Simulation summary

Q: What does PBEsol ΔSCF on r2SCAN+rVV10 geometries give for a surface Ga atom (bonded to 4 O; 4.7 Å below the adsorbate-free surface's top heavy atom) beside the adsorbed product of the step O-Mg(C5H5)* + H2O → O-Mg(OH)* + CpH (earlier: MgCp2 binds at O-H and loses Cp as CpH) on amorphous InGaZnO4 with a surface OH density of 6.9 nm⁻² (adsorbate coverage of 0.86 per nm²) (remark: its lab check passed, but had no case like this; one small patch, and a learned potential made the glass; the surface is metastable, as it has a lower form; the product may have lower forms)?
A: The core-level Ga 2p3/2 binding-energy shift (relative to the substrate's own line) is -0.19 eV.